orthorhombic Ac₂FeSbO₇ [#74] / r2SCAN+U / electrons per atom (filled shells, Fe 3d): 5.6 / band centre from the valence band top (filled shells, Fe 3d): -5.68 eV / electrons per atom (filled shells, Ac 6d): 1.0 / band centre from the valence band top (filled shells, Ac 6d): -2.78 eV / electrons per atom (filled shells, Ac 5f): 0.4 / band centre from the valence band top (filled shells, Ac 5f): -2.32 eV
tetragonal intermetallic CaPt₂Ga₂ [#139] / DFT (r2SCAN) / electrons per atom (filled shells, Pt 5d): 9.0 / band centre from the Fermi level (filled shells, Pt 5d): -3.80 eV / electrons per atom (filled shells, Ga 4s): 1.3 / band centre from the Fermi level (filled shells, Ga 4s): -7.14 eV / electrons per atom (filled shells, Ga 4p): 2.5 / band centre from the Fermi level (filled shells, Ga 4p): -3.49 eV
tetragonal In₂PoSe₂ [#109] / r2SCAN+rVV10 / electrons per atom (filled shells, In 5s): 1.1 / band centre from the valence band top (filled shells, In 5s): -5.56 eV / electrons per atom (filled shells, In 5p): 1.6 / electrons per atom (filled shells, Po 6p): 4.2 / band centre from the valence band top (filled shells, Po 6p): -1.31 eV / electrons per atom (filled shells, Se 4p): 4.5
tetragonal TaNi₉Si₂ (tantalum nickel silicide) [#123] / DFT (r2SCAN) / electrons per atom (filled shells, Ta 5d): 4.1 / band centre from the Fermi level (filled shells, Ta 5d): -4.09 eV / electrons per atom (filled shells, Ni 3d): 8.9 / band centre from the Fermi level (filled shells, Ni 3d): -2.52 eV / electrons per atom (filled shells, Si 3p): 3.1 / band centre from the Fermi level (filled shells, Si 3p): -5.28 eV
tetragonal intermetallic Ca₂CoIn₈ [#123] / DFT (r2SCAN) / electrons per atom (filled shells, Co 3d): 8.0 / band centre from the Fermi level (filled shells, Co 3d): -1.42 eV / electrons per atom (filled shells, In 5s): 1.2 / band centre from the Fermi level (filled shells, In 5s): -5.35 eV / electrons per atom (filled shells, In 5p): 2.2 / band centre from the Fermi level (filled shells, In 5p): -2.96 eV
monoclinic KYGeSe₄ [#4] / r2SCAN+rVV10 / electrons per atom (filled shells, Se 4p): 4.6 / band centre from the valence band top (filled shells, Se 4p): -1.86 eV
BaGe2O5 [Cmce] / DFT (r2SCAN) / electrons per atom (filled shells, O 2p): 5.1 / band centre from the valence band top (filled shells, O 2p): -2.58 eV
hexagonal Sc₃Ru₃GeAs₂ [#189] / DFT (r2SCAN) / electrons per atom (filled shells, Ge 4p): 2.8 / band centre from the Fermi level (filled shells, Ge 4p): -4.09 eV / electrons per atom (filled shells, As 4s): 1.5 / band centre from the Fermi level (filled shells, As 4s): -11.96 eV / electrons per atom (filled shells, As 4p): 3.9 / band centre from the Fermi level (filled shells, As 4p): -4.05 eV
cubic TcC₃O₃Cl [#217] / r2SCAN+rVV10 / electrons per atom (filled shells, Cl 3p): 5.4 / band centre from the valence band top (filled shells, Cl 3p): -3.22 eV
monoclinic intermetallic ScZrCo [#8] / DFT (r2SCAN) / electrons per atom (filled shells, Sc 3d): 1.8 / band centre from the Fermi level (filled shells, Sc 3d): -1.63 eV / electrons per atom (filled shells, Zr 4d): 3.2 / band centre from the Fermi level (filled shells, Zr 4d): -1.79 eV / electrons per atom (filled shells, Co 3d): 7.9 / band centre from the Fermi level (filled shells, Co 3d): -2.08 eV
hexagonal Y₃CoAlS₇ (yttrium cobalt aluminum sulfide) [#173] / DFT (r2SCAN) / electrons per atom (filled shells, Y 4d): 1.7 / electrons per atom (filled shells, Co 3d): 7.4 / band centre from the valence band top (filled shells, Co 3d): -2.53 eV / electrons per atom (filled shells, Al 3p): 1.6 / electrons per atom (filled shells, S 3p): 4.8 / band centre from the valence band top (filled shells, S 3p): -2.65 eV
monoclinic intermetallic La₃Pt₄Au₂ [#12] / DFT (r2SCAN) / electrons per atom (filled shells, La 5d): 2.0 / band centre from the Fermi level (filled shells, La 5d): -3.12 eV / electrons per atom (filled shells, La 4f): 0.2 / band centre from the Fermi level (filled shells, La 4f): -2.40 eV / electrons per atom (filled shells, Pt 5d): 9.0 / band centre from the Fermi level (filled shells, Pt 5d): -2.97 eV
monoclinic ScBr₃ (scandium bromide) [#12] / r2SCAN+rVV10 / electrons per atom (filled shells, Sc 3d): 1.5 / electrons per atom (filled shells, Br 4p): 5.4 / band centre from the valence band top (filled shells, Br 4p): -1.55 eV
Ag12Ga6Sn [R-3] / DFT (r2SCAN) / electrons per atom (filled shells, Sn 5s): 1.6 / band centre from the Fermi level (filled shells, Sn 5s): -7.58 eV / electrons per atom (filled shells, Sn 5p): 3.2 / band centre from the Fermi level (filled shells, Sn 5p): -3.47 eV
tetragonal intermetallic LaTiPt₂Zn [#119] / DFT (r2SCAN) / electrons per atom (filled shells, La 5d): 2.2 / band centre from the Fermi level (filled shells, La 5d): -2.70 eV / electrons per atom (filled shells, La 4f): 0.2 / band centre from the Fermi level (filled shells, La 4f): -2.32 eV / electrons per atom (filled shells, Ti 3d): 2.8 / band centre from the Fermi level (filled shells, Ti 3d): -2.13 eV
monoclinic intermetallic Y₅Ga₂ [#15] / DFT (r2SCAN) / electrons per atom (filled shells, Y 4d): 1.9 / band centre from the Fermi level (filled shells, Y 4d): -1.23 eV / electrons per atom (filled shells, Ga 4s): 1.2 / band centre from the Fermi level (filled shells, Ga 4s): -6.18 eV / electrons per atom (filled shells, Ga 4p): 2.7 / band centre from the Fermi level (filled shells, Ga 4p): -1.49 eV
hexagonal Ba₅Ga₅Ge (barium gallium germanide) [#187] / DFT (r2SCAN) / electrons per atom (filled shells, Ba 5p): 5.9 / band centre from the Fermi level (filled shells, Ba 5p): -14.19 eV / electrons per atom (filled shells, Ga 4s): 1.2 / band centre from the Fermi level (filled shells, Ga 4s): -6.01 eV / electrons per atom (filled shells, Ga 4p): 2.6 / band centre from the Fermi level (filled shells, Ga 4p): -2.49 eV
monoclinic K₃Cu₃Ta₂S₈ (potassium copper tantalum sulfide) [#15] / r2SCAN+rVV10 / electrons per atom (filled shells, K 3p): 6.0 / band centre from the valence band top (filled shells, K 3p): -13.58 eV / electrons per atom (filled shells, Cu 3d): 9.7 / band centre from the valence band top (filled shells, Cu 3d): -1.94 eV / electrons per atom (filled shells, Ta 5d): 3.8 / electrons per atom (filled shells, S 3p): 4.7
Ag5Sc2F12 [C2/m] / DFT (r2SCAN) / electrons per atom (filled shells, Ag 4d): 9.8 / band centre from the valence band top (filled shells, Ag 4d): -1.52 eV / electrons per atom (filled shells, Sc 3d): 1.0 / band centre from the valence band top (filled shells, Sc 3d): -4.50 eV / electrons per atom (filled shells, F 2p): 5.6 / band centre from the valence band top (filled shells, F 2p): -3.89 eV
tetragonal Ga₂GeTe₄ [#82] / r2SCAN+rVV10 / electrons per atom (filled shells, Ga 4s): 1.2 / band centre from the valence band top (filled shells, Ga 4s): -7.73 eV / electrons per atom (filled shells, Ga 4p): 1.9 / electrons per atom (filled shells, Ge 4s): 1.9 / band centre from the valence band top (filled shells, Ge 4s): -7.52 eV / electrons per atom (filled shells, Ge 4p): 2.0
orthorhombic intermetallic Pd₃Au₄In [#71] / DFT (r2SCAN) / electrons per atom (filled shells, Pd 4d): 9.4 / band centre from the Fermi level (filled shells, Pd 4d): -2.52 eV / electrons per atom (filled shells, Au 5d): 9.7 / band centre from the Fermi level (filled shells, Au 5d): -4.34 eV / electrons per atom (filled shells, In 5s): 1.2 / band centre from the Fermi level (filled shells, In 5s): -6.34 eV
monoclinic Sn₆As₂Se₃S [#12] / r2SCAN+rVV10 / electrons per atom (filled shells, Sn 5s): 1.8 / band centre from the Fermi level (filled shells, Sn 5s): -6.20 eV / electrons per atom (filled shells, Sn 5p): 1.9 / electrons per atom (filled shells, As 4s): 1.6 / band centre from the Fermi level (filled shells, As 4s): -10.85 eV / electrons per atom (filled shells, As 4p): 3.7
Er2NiSn6 [Cmmm] / DFT (r2SCAN) / electrons per atom (filled shells, Er 5d): 2.3 / band centre from the Fermi level (filled shells, Er 5d): -2.35 eV / electrons per atom (filled shells, Ni 3d): 8.9 / band centre from the Fermi level (filled shells, Ni 3d): -2.12 eV / electrons per atom (filled shells, Sn 5s): 1.4 / band centre from the Fermi level (filled shells, Sn 5s): -7.45 eV
La2Ni4BiSb3 [P-4m2] / DFT (r2SCAN) / electrons per atom (filled shells, Bi 6s): 1.7 / band centre from the Fermi level (filled shells, Bi 6s): -11.54 eV / electrons per atom (filled shells, Bi 6p): 3.3 / band centre from the Fermi level (filled shells, Bi 6p): -3.85 eV / electrons per atom (filled shells, Sb 5s): 1.6 / band centre from the Fermi level (filled shells, Sb 5s): -10.04 eV